First-principles data

When gaseous SeH(hmds) (hmds: bis(trimethylsilyl)amido) is calculated with PBE0-D3(BJ), the permanent electric dipole moment is 0.70 D, the E_HOMO is -6.62 eV, the computed E_gap (HOMO-LUMO) is 6.05 eV, the zero-point vibrational energy is 621.3 kJ/mol, the standard entropy S° at 298 K is 562 J/(mol K) and the harmonic frequency of the strongest IR band is 992 cm^-1.
When the reaction OH* + Hacac → acac* + H2O (Hacac = acetylacetone (enol)) on amorphous HfO₂ with 6.7 OH/nm² (1.19 nm² cell, gas at 10 Pa) is calculated with transition-state theory on rev-vdW-DF2//r2SCAN+rVV10 (remark: this method missed its lab check on sticking probabilities; one patch of a glass that a learned potential made), the log₁₀ of the net reaction rate per surface site (s⁻¹) at 150 °C, side reactions ignored is 4.4, the log₁₀ of the net reaction rate per surface site (s⁻¹) at 250 °C, side reactions ignored is 4.3, the log₁₀ of the net reaction rate per surface site (s⁻¹) at 350 °C, side reactions ignored is 4.0 and the log₁₀ of the net reaction rate per surface site (s⁻¹) at 450 °C, side reactions ignored is 3.6.
When a C atom (in a molecule with no bond to the surface; bonded to H, 2 C and Mo; one of 12 alike) of intact adsorbed Mo(C6H6)2 on amorphous SiO2 with 4.1 OH per nm² (coverage 0.69 per nm²) is calculated with r2SCAN ΔSCF on r2SCAN+rVV10 geometries (remark: its lab check passed, but had no case like this; one small patch, and a learned potential made the glass; the surface is metastable, as it has a lower form), the C 1s binding energy (referenced to the vacuum level of the adsorbate-free surface, calibrated to one measured line) is 290.06 eV.
We ran PBEsol on the band of the Si-H stretch of SiH bonded to two Cl and Si (one mode per cell) at the reacting site after the step SiH2Cl2(g) → SiHCl2* + H* (at two neighbouring top atoms (bare Si and bare Si)) on Si(111) surface with all other sites capped by H (1.2 nm² cell) (remark: not checked against measurements; the product may have lower forms) and found that its out-of-plane IR intensity per cell is 3.1 km/mol.
When an O atom (bonded to 3 In; 3.77 Å from the defect) at interstitial H (charge -1; as a hydroxyl; nearest metals Zn at 2.6 Å, In at 2.8 Å, In at 2.8 Å, Zn at 2.9 Å and Zn at 3.1 Å) in a-InGaZnO₄ at a low density of 4.75 g/cm³ is calculated with HSE06 on r2SCAN geometries (remark: such values missed their lab check; a learned potential made the glass; it may ionize in a larger cell; metals trap two of the electrons, and in HSE06 such forms are almost never as stable as charge +1), the NQCC C_Q for ¹⁷O is 6.39 MHz.
We ran r2SCAN+rVV10 on Ga-site Ti in GaSb (remark: the spin is unsure) and found that its number of unpaired electrons in the +1 charge state is 0.0, its number of unpaired electrons in the 0 charge state is 1, its number of unpaired electrons in the -1 charge state is 2, its Ti local moment for q = 0 (PAW sphere) is 0.93 μ_B and its Ti local moment for q = -1 (PAW sphere) is 1.43 μ_B.
We ran ωB97M-V/SMD//B3LYP-D4 on NH₃ attack on Si(OH)₃-F with Si–F cleavage in water (3 further explicit waters, etchant at 1 mol/L, associative path) (remark: this method missed its lab check; the change with temperature is unreliable) and found that its free energy of activation ΔG_act (80 °C, max. rise from reactants or any prior minimum) is 83.0 kJ/mol and its log10(k_Eyring/s⁻¹) per bond at 80 °C with 1 mol/L etchant is 0.6.
When an O atom (bonded to 2 In and 2 Zn; 3.58 Å from the defect) at an O vacancy (charge 0; the missing O was bonded to 1 In and 3 Zn; nearest metals In at 1.2 Å, Zn at 2.0 Å, Zn at 2.4 Å, Zn at 2.8 Å and Zn at 3.3 Å) in amorphous In-Ga-Zn oxide (In:Ga:Zn = 3:1:1) is calculated with HSE06 on r2SCAN geometries (remark: such values missed their lab check; a learned potential made the glass), the NQCC C_Q for ¹⁷O is -1.88 MHz.
We ran LAK + Boltzmann transport with a constant mean free path on LiSnS₂ (space group R3̄m) (r2SCAN structure) (remark: the same calculation in r2SCAN missed its lab check; the lattice has imaginary phonons at 295 K in one or more functionals; the mean Hall coefficient's sign depends on the scattering that is assumed) and found that its normal Hall coefficient at 295 K (low field along a, negative for n-type conduction) is 1.84 ×10⁻¹⁰ m³/C, its ordinary Hall resistivity per unit field ρH/B at 295 K for weak B along c (negative for electron-like conduction) is -2.82 ×10⁻¹⁰ m³/C and its direction-averaged ordinary low-field Hall coefficient RH at 295 K (negative for electrons) is 0.290 ×10⁻¹⁰ m³/C.
When a 5-layer WSe₂ slab with the stacking sequence AbA BcB AbA CaC AcA (sites lettered from the bottom, anions in capitals) is calculated with optB86b-vdW (remark: not checked against measurements), the computed bandgap energy is 1.05 eV.
When the elementary step SiHF₃* + * → SiHF₂* + F* on Rh(111) is calculated with rev-vdW-DF2 (remark: this method missed its lab check; it probably has a faster way to split; DFT didn't follow the whole path), the intrinsic activation energy of the surface step, from the adsorbed reactant is 0.86 eV and the ETS − E(gas-phase reactant) is 0.65 eV.
When a free-standing 0.72 nm thick (100) film of Cu (space group Fm3̄m) (4 atomic layers, with 7.8 O atoms/nm² adsorbed in an ordered layer on the top face) is calculated with r²SCAN, the optimized spacing between layers 1 and 2, counted from the top surface is 1.902 Å, the optimized spacing between layers 2 and 3, counted from the top surface is 1.789 Å and the optimized spacing between layers 3 and 4, counted from the top surface is 1.736 Å.
When the band of the rock of CH3 bonded to O (2 modes per cell) at the reacting site after the step N-H* + Hf(MeCp)2Me(OMe) → N-Hf(MeCp)2(OMe)* + CH4 on β-Si₃N₄(0001) with surface densities of 6.0 nm⁻² for NH₂ and 6.0 nm⁻² for NH (1.5 nm² cell) is calculated with r2SCAN+rVV10 (remark: not checked against measurements; the product may have lower forms), the out-of-plane IR intensity per cell is 0.0 km/mol.
We ran rev-vdW-DF2 on MoCl₅* + Si* → MoCl₄* + SiCl* on Mo(111) (remark: this method puts whole depositions too far uphill) and found that its energy of reaction with all species adsorbed separately is 0.66 eV.
When Al-site Ga in B2 RuAl (space group Pm3̄m) is calculated with RPBE (remark: not checked against measurements), the principal value of the isotropic elastic dipole tensor, P (positive = expansive) is 0.8 eV.
We ran harmonic transition-state theory on r2SCAN+rVV10//rev-vdW-DF2 on the elementary step *AlH(Me-amd) → *AlH + *Me-amd on Ru(0001) (Me-amd: N,N'-dimethylacetamidinate) (remark: the same calculation in rev-vdW-DF2 missed its lab check on barriers) and found that its log₁₀ of the forward rate constant kf (s⁻¹) at 200 °C is 4.2, its log₁₀ of the forward rate constant kf (s⁻¹) at 300 °C is 5.3, its log₁₀ of the forward rate constant kf (s⁻¹) at 400 °C is 6.0 and its log10 of the reverse rate coefficient in s⁻¹ per surface site at 300 °C, for unit coverages of the reacting species is 8.9.
We ran r2SCAN ΔSCF on r2SCAN+rVV10 geometries on a Ga atom (in C2H5Ga; bonded to C, and to 2 Ni of the surface) of reacted GaEt3 (split into C2H5Ga (on Ni) and 2 × C2H5 (on Si)) on bare (010) surface of NiSi (space group Pnma, b < a and b < c) (coverage 0.89 per nm²) (remark: its lab check passed, but had no case like this; the thin slab distorts; the surface is metastable, as it has a lower form; its calibration, in a metal, may not carry over; other products may be lower) and found that its EB(Ga 2p3/2) (EF = 0, calibrated to one experimental line) is 1116.63 eV.
We ran LDA on HfO₂ in the tetragonal P42/nmc structure with Dy replacing 6.25% of the cations, charge-balanced by vacancies on 1.56% of the O sites (stress-free, one quasi-random Hf30Dy2O63 cell) (remark: not checked against measurements) and found that its shortest cell edge in the pseudocubic setting is 5.021 Å, its median of the three pseudocubic lattice parameters is 5.032 Å and its longest cell edge in the pseudocubic setting is 5.083 Å.
We ran B2GP-PLYP-D3(BJ)//ωB97X-D3(BJ) on gas-phase Pt(PF₃)₃⁺ production via e⁻ + Pt(PF₃)₄ → Pt(PF₃)₃⁺ + PF₃ + 2e⁻ (remark: not checked against measurements) and found that its minimum energy thermochemically required for the reaction at 0 K is 9.88 eV.
When the gas-phase reaction ScBr3 + H2O → ScBr2(OH) + HBr is calculated with transition-state theory on CCSD(T)//PBE0-D3(BJ) (remark: not checked against measurements; the saddle lies below the separated products; the reactants first form a complex; the barrier from the reactants' complex may be much higher), the log10 of the reaction frequency per molecule (s⁻¹) in 100 Pa of co-reactant at 200 °C is 5.0, the log10 of the reaction frequency per molecule (s⁻¹) in 100 Pa of co-reactant at 300 °C is 5.5 and the log10 of the reaction frequency per molecule (s⁻¹) in 100 Pa of co-reactant at 400 °C is 5.8.
We ran r2SCAN+rVV10 on a free-standing (110) slab of tetragonal (P42/nmc) ZrO₂ with 6 cation layers (indexed on a 3.6 × 3.6 × 5.2 Å cell, with 2 HCl taken up on each face per 26 Å² cell) (remark: not checked against measurements; it may have no barrier to the lower form; only metastable) and found that its mid-film cation–anion polar displacement (in-plane magnitude) is 0.028 Å and its out-of-plane cation–anion polar displacement magnitude δ⊥ at the film center is 0.000 Å.
When gaseous i-C3F7OCH3⁺ (doublet, cation of: heptafluoroisopropyl methyl ether) is calculated with ωB97X-D3(BJ), the Hirshfeld Nα − Nβ for the CH₃ group is 0.11, the Hirshfeld spin on O is 0.43, the lowest Hirshfeld spin population on one C atom that bears no H is 0.08, the highest Hirshfeld spin population on one C atom that bears no H is 0.09, the lowest Hirshfeld spin population among the fluorine atoms is 0.02 and the max. Hirshfeld spin on any one F atom is 0.03.
When Se at the Sn site of monolayer SnSe in its puckered, phosphorene-type phase (free-standing) is calculated with r2SCAN+rVV10 + SOC (remark: the same atoms are lower as another defect; such values missed their lab check), the (2+/0) CTL above the VBM is -0.18 eV, the (2+/0) CTL below the CBM is 1.48 eV and the position of the +2/0 defect transition level relative to E_vac is -4.83 eV.
We ran rev-vdW-DF2 on CrB-type HfAl (space group Cmcm) and found that its nearest-neighbor Al-Al distance is 2.628 Å, its shortest aluminum-hafnium distance is 2.868 Å and its nearest-neighbor Hf-Hf distance is 3.242 Å.
We ran r²SCAN on a C–H defect pair (C_N–Hᵢ) in c-BN (charge 0) and found that its Bader effective charge of an individual B atom at a distance of 2.6 Å from the defect center is 2.19 e, its 2-atom average of the N net atomic charge (Bader) at 2.9 Å from the defect center is -2.19 e and its 2-atom average of the N net atomic charge (Bader) at 3.0 Å from the defect center is -2.19 e.
We ran HSE06+D3(BJ)//r2SCAN+rVV10 on Sn/MgO(100) (single adatom, bare surface) (unreacted with the surface) (remark: the same calculation in r2SCAN+rVV10 missed its lab check; the program warned about an electronic state) and found that its adatom adsorption energy vs. free atom, sign chosen so that positive means bound is 1.57 eV.
We ran PBE0-D3(BJ)/SMD//B3LYP-D4 on the breaking of the Ti-O bond in a cluster model of TiO₂, TiF₃-OTi(OH)₃, on reaction with HF₂⁻ in the aqueous phase (3 further explicit waters, etchant at 1 mol/L, a path on which the metal first binds the new group) (remark: this method missed its lab check; the change with temperature is unreliable; the metal has fewer neighbors than in many solids, so may react far more easily than its film; the metal may hold too few waters; ωB97M-V's barriers on metals are below measured ones; forms with a further bridge, which can be much lower, were left out) and found that its log10(k_Eyring/s⁻¹) per bond at 80 °C with 1 mol/L etchant is 7.3.
We ran optB88-vdW on rev-vdW-DF2 geometries on an ordered monolayer of the carboxylic acid C7H6O2 (R-COOH → RCOO* + ½ H2, R = phenyl) on clean TiN(100) surface (3.2 molecules per nm², 2 per cell) (remark: not checked against measurements; noisy by about 0.05 eV) and found that its Φ_bare is 3.19 eV.
When the oxidative addition reaction W(CO)₅ + SiH₂Cl₂ → W(SiH₂Cl)Cl(CO)₅ in the gas phase is calculated with PW6B95-D3(BJ)//ωB97X-D3(BJ) (ωB97X-V for some structures) (remark: the same calculation in ωB97M-V missed its lab check on activation energies), the activation enthalpy at 298 K relative to the separated reactants on the singlet surface is -7.2 kJ/mol.
When W (space group Im3̄m) (in uniaxial strain normal to (100), lateral lattice held) is calculated with r²SCAN (remark: not checked against measurements; in r2SCAN an instability sets in before the peak), the uniaxial-strain ideal strength σ_ideal at the first Cauchy stress maximum is 57.3 GPa, the engineering tensile strain at peak stress is 30 % and the ideal-strength-to-longitudinal-modulus ratio (σ_ideal/M) is 0.101.
When an O atom (neighbours In at 2.10 Å (which has 5 O), In at 2.22 Å (6 O), In at 2.30 Å (5 O), In at 2.35 Å (6 O); 2.99 Å from the defect) at an O vacancy holding one H (charge +1; as H on metal; the missing O was bonded to 2 In and 1 Ga; nearest metals In at 1.8 Å, In at 2.0 Å, Ga at 2.8 Å, In at 3.6 Å and Ga at 3.7 Å) in In-Ga-O in the amorphous phase (In:Ga at. ratio 1:1) is calculated with r²SCAN (remark: such values missed their lab check; a learned potential made the glass; includes a lasting rearrangement of the glass), the NQCC C_Q for ¹⁷O is 1.75 MHz and the EFG tensor asymmetry is 0.70.
We ran r²SCAN on Ti₃Rh₂In₃ (space group P6̄2m) (r2SCAN structure) and found that its ⟨vF⟩ is 3.36 ×10⁵ m/s.